First-principles data

antiparallel bilayer of WS2 in AbA BaB stacking, stacking written from the bottom layer up, anion sites capitalized; rev-vdW-DF2 (remark: not checked against measurements; sensitive to the choice of valence shells); interlayer spacing between the facing atomic planes 3.057 Å
AcBbA BcCaB structure of bilayer α-In₂Se₃ with octahedral sides out and tetrahedral sides in, +4% in-plane biaxial strain, sites labeled bottom to top, uppercase for anions and lowercase for cations; rev-vdW-DF2 (remark: not checked against measurements; sensitive to the choice of valence shells); interlayer spacing between the facing atomic planes 2.941 Å
bilayer InSe (parallel, AbbA BccB stacking), +4% in-plane biaxial strain, sites labeled bottom to top, uppercase for anions and lowercase for cations; rev-vdW-DF2 (remark: not checked against measurements; sensitive to the choice of valence shells); interlayer spacing between the facing atomic planes 2.911 Å
a bilayer of α-In2Se3-type In2S3 (fourfold side down) in AbBcA BaAcB stacking, sites lettered from the bottom, anions in capitals; LDA (remark: not checked against measurements; rough, as the gap is nearly or fully closed; a layer's own planes slip at some shifts, so it may keep its form only by symmetry); interlayer spacing between the facing atomic planes 2.802 Å; electrostatic potential step (vacuum above minus below) -2725.7 mV; interlayer shear mode of rigid layers 15.9 cm-1; interlayer breathing mode of rigid layers 26.8 cm-1
bilayer HfS₂ (antiparallel, AbC AcB stacking), +2% in-plane biaxial strain, sites labeled bottom to top, uppercase for anions and lowercase for cations; optB86b-vdW (remark: not checked against measurements; sensitive to the choice of valence shells); interlayer spacing between the facing atomic planes 3.032 Å
parallel-stacked bilayer BN (Ab Bc registry), -4% in-plane biaxial strain, sites labeled bottom to top, uppercase for anions and lowercase for cations; optB86b-vdW (remark: not checked against measurements; sensitive to the choice of valence shells); interlayer spacing between the facing atomic planes 3.260 Å
parallel-stacked bilayer WSe₂ in AbA BcB registry, P_⊥ = 2 GPa, sites bottom → top, anions uppercase; r2SCAN+rVV10 (remark: not checked against measurements); interlayer spacing between the facing atomic planes 3.062 Å; electrostatic potential step (vacuum above minus below) -73.4 mV; interlayer shear mode of rigid layers 18.4 cm-1; interlayer breathing mode of rigid layers 33.3 cm-1; splitting of the top two valence bands at K 86 meV; mean electrostatic potential at the upper layer's atoms minus the lower's -71.2 mV
a bilayer of WSSe (S-W-Se from the bottom) on MoSSe (Se-Mo-S from the bottom) in AbA BcB stacking, sites lettered from the bottom, anions in capitals, strained to a common lattice; r2SCAN+rVV10 (remark: not checked against measurements); interlayer spacing between the facing atomic planes 3.089 Å; electrostatic potential step (vacuum above minus below) -52.8 mV; interlayer shear mode of rigid layers 17.1 cm-1; interlayer breathing mode of rigid layers 29.6 cm-1; electron transfer from the lower layer to the upper 0.93 ×10¹² cm⁻²
an antiparallel bilayer of PtS2 in AbC AcB stacking, sites lettered from the bottom, anions in capitals; optB86b-vdW (remark: not checked against measurements; sensitive to the choice of valence shells); interlayer spacing between the facing atomic planes 2.807 Å